Simulation summary

Q: What does r2SCAN+rVV10 give for PbSe2 [I4/mcm]?
A: The modulus of rigidity (G) is 22 GPa and the elastic modulus (E) is 59 GPa.